When wurtzite Al0.67Sc0.33N with Zn on 4.17% of the cation sites and Si on 4.17% of the cation sites (stress-free, one quasi-random Al28Sc16Si2Zn2N48 cell) is calculated with LDA, the v_L along c at constant D is 8.36 km/s.

We ran HSE06 on wurtzite ZnO with Li on 25% of the cation sites and Al on 25% of the cation sites (stress-free, one quasi-random Zn24Li12Al12O48 cell) (remark: not checked against measurements) and found that its v_L along c at constant D is 6.71 km/s.

We ran PBEsol on wurtzite Al0.67Sc0.33N with Ca on 8.33% of the cation sites and Si on 8.33% of the cation sites (stress-free, one quasi-random Al24Sc16Si4Ca4N48 cell) and found that its v_L along c at constant D is 8.08 km/s.

When Lu-doped wurtzite GaN with Lu on 8.33% of cation sites ((0001) film, ε_xx = ε_yy = +3%, single SQS cell (Ga44Lu4N48)) is calculated with r2SCAN (remark: not checked against measurements), the v_L along c at constant D is 7.00 km/s.

We ran PBEsol on wz-AlN:Zn,Si with 8.33% Zn and 8.33% Si as percentages of all cation sites ((0001) film, ε_xx = ε_yy = -1%, single SQS cell (Al40Zn4Si4N48)) (remark: not checked against measurements) and found that its v_L along c at constant D is 10.57 km/s.

When wz-ZnO:Li,Sc with 8.33% Li and 8.33% Sc as percentages of all cation sites (zero stress, one Zn40Li4Sc4O48 special quasirandom structure (SQS)) is calculated with r2SCAN+rVV10 (remark: not checked against measurements), the v_L along c at constant D is 5.74 km/s.

When wz-AlN:Zn,Ta with 16.7% Zn and 8.33% Ta as percentages of all cation sites (zero stress, one Al36Zn8Ta4N48 special quasirandom structure (SQS)) is calculated with PBEsol, the v_L along c at constant D is 8.45 km/s.

When Zr-doped wurtzite Al0.75Sc0.25N with Zr on 6.25% of cation sites and charge-compensating vacancies on 2.08% of cation sites ((0001) film, ε_xx = ε_yy = +1%, single SQS cell (Al32Sc12Zr3N48)) is calculated with LDA (remark: not checked against measurements), the v_L along c at constant D is 8.33 km/s.

When wz-GaN:Zn,Ta with 16.7% Zn and 8.33% Ta as percentages of all cation sites (zero stress, one Ga36Zn8Ta4N48 special quasirandom structure (SQS)) is calculated with HSE06 (remark: not checked against measurements), the v_L along c at constant D is 7.26 km/s.

We ran HSE06 on wz-Al0.75Sc0.25N:Mg,Si with 8.33% Mg and 8.33% Si as percentages of all cation sites (zero stress, one Al28Sc12Si4Mg4N48 special quasirandom structure (SQS)) and found that its v_L along c at constant D is 9.21 km/s.

When wz-GaN:Zn,Ti with 4.17% Zn and 4.17% Ti as percentages of all cation sites (zero stress, one Ga44Zn2Ti2N48 special quasirandom structure (SQS)) is calculated with HSE06 (remark: not checked against measurements), the v_L along c at constant D is 8.04 km/s.

When wurtzite GaN with Be on 16.7% of the cation sites and Ti on 16.7% of the cation sites (stress-free, one quasi-random Ga32Be8Ti8N48 cell) is calculated with HSE06 (remark: not checked against measurements), the v_L along c at constant D is 7.82 km/s.

We ran LDA on wz-GaN:Zn,Zr with 16.7% Zn and 16.7% Zr as percentages of all cation sites ((0001) film, ε_xx = ε_yy = 0%, single SQS cell (Ga32Zn8Zr8N48)) (remark: not checked against measurements) and found that its v_L along c at constant D is 6.95 km/s.

We ran r2SCAN on Y-doped wurtzite AlN with Y on 33.3% of cation sites (zero stress, one Al32Y16N48 special quasirandom structure (SQS)) and found that its v_L along c at constant D is 8.01 km/s.

We ran LDA on Zr-doped wurtzite Zn0.67Mg0.33O with Zr on 4.17% of cation sites and charge-compensating vacancies on 4.17% of cation sites (zero stress, one Zn28Mg16Zr2O48 special quasirandom structure (SQS)) (remark: not checked against measurements) and found that its v_L along c at constant D is 5.74 km/s.

When Al-doped wurtzite Ga0.75Sc0.25N with Al on 8.33% of cation sites (zero stress, one Ga32Sc12Al4N48 special quasirandom structure (SQS)) is calculated with PBEsol (remark: not checked against measurements), the v_L along c at constant D is 7.29 km/s.

We ran PBEsol on wz-AlN:Zn,Ti with 8.33% Zn and 8.33% Ti as percentages of all cation sites ((0001) film, ε_xx = ε_yy = -1%, single SQS cell (Al40Zn4Ti4N48)) (remark: not checked against measurements) and found that its v_L along c at constant D is 9.93 km/s.

When wurtzite Al0.75Sc0.25N with C on 2.08% of the anion sites and O on 2.08% of the anion sites (stress-free, one quasi-random Al36Sc12CN46O cell) is calculated with r2SCAN, the v_L along c at constant D is 9.30 km/s.

When wurtzite AlN with Mg on 16.7% of the cation sites and Zr on 16.7% of the cation sites ((0001) film at -1% biaxial strain, one quasi-random Al32Mg8Zr8N48 cell) is calculated with PBEsol (remark: not checked against measurements), the v_L along c at constant D is 8.58 km/s.

We ran HSE06 on wz-AlN:Ca,V with 4.17% Ca and 2.08% V as percentages of all cation sites (zero stress, one Al45Ca2VN48 special quasirandom structure (SQS)) and found that its v_L along c at constant D is 10.60 km/s.

We ran r2SCAN+rVV10 on wurtzite ZnO with Cd on 41.7% of the cation sites (stress-free, one quasi-random Zn28Cd20O48 cell) (remark: not checked against measurements; the gap is narrow, which makes responses unsure) and found that its v_L along c at constant D is 5.47 km/s.

When In-doped wurtzite Al0.83Sc0.17N with In on 2.08% of cation sites (zero stress, one Al39Sc8InN48 special quasirandom structure (SQS)) is calculated with r2SCAN, the v_L along c at constant D is 9.73 km/s.

We ran HSE06 on wurtzite GaN with Sc on 41.7% of the cation sites (stress-free, one quasi-random Ga28Sc20N48 cell) (remark: not checked against measurements) and found that its v_L along c at constant D is 7.00 km/s.

When wz-AlN:Ca,Hf with 8.33% Ca and 8.33% Hf as percentages of all cation sites ((0001) film, ε_xx = ε_yy = -2%, single SQS cell (Al40Ca4Hf4N48)) is calculated with r2SCAN+rVV10 (remark: not checked against measurements), the v_L along c at constant D is 9.26 km/s.